Calculated properties

With r2SCAN, we obtain for ZnGa2SnP4 (I-42m) a net spin moment of 0.00 Bohr magnetons per atom.

Calculations on SnSc2Te4 (C2/m, no. 12) with r2SCAN yield a mean atomic volume of 32.1 Å^3/atom.

With r2SCAN, we obtain for Sn3SrS4 (Pm, no. 6) a mean atomic volume of 25.6 Å^3/atom.

Calculations on GaTi2Ge3 (Amm2, no. 38) with linear response in PBEsol yield an electron-phonon coupling parameter λel-ph of 0.20.

With r2SCAN, we obtain for Ca2InSbN4 (Pmn21) a mass density of 4.67 g/cm3, a formation energy ΔEcp relative to the most competing phases of 105 meV atom⁻¹ and a crystal binding energy relative to isolated atoms of 4.03 eV atom⁻¹.

Calculations on La3Zn4Ge4 (Immm) with r2SCAN yield a net spin moment of 0.00 Bohr magnetons per atom.

With r2SCAN+rVV10, we obtain for the (010) surface of Ti3Sn7O20 (Cmmm) a specific surface energy of 1.26 J/m².

With HSE06, we obtain for In2CaP2 (P6_3/mmc, no. 194) a static dielectric constant κ of 16.7.

With DD-r2SCANH with spin-orbit coupling, we obtain for Ga2SiTe (I-42d) a difference between the lowest direct and fundamental band gaps (E_dir − Eg) in DD-r2SCANH of 0.13 eV.

With r2SCAN, we obtain for CrBaF7 (P2_1/c, no. 14) a formation energy per atom of -3.05 eV atom⁻¹.

Calculations on Zr4InC2 (Cmcm) with r2SCAN yield a formation energy per atom of -0.71 eV atom⁻¹.

Calculations on the (102) surface of Hf4GaSi (P4/mcc) with r2SCAN yield an electron work function of 3.66 eV.